First-principles data

Calculations on TiNbO4 [Cmmm] with optB88-vdW (remark: doubtful) yield a density of states within about 0.4 eV of the Fermi level of 0.482 states/eV per atom.
With r²SCAN, we obtain for a neutral vacant tantalum site (Va_Ta) in ferroelectric lithium tantalate [R3c] (calculated in a cell of 40 atoms) (remark: doubtful: the moment doesn't fit the electron count, so bands are partly filled on this k-mesh) a net spin moment of the cell of 2.052 μB and a largest spin moment on one atom of 0.655 μB.
Calculations on a 2D sheet of CdTiBrCl5 with AM05 yield an energy of formation of -1.36 eV/atom.
With LDA, we obtain for PbGe3 [Cmcm] a volume of 26.9 Å³/atom.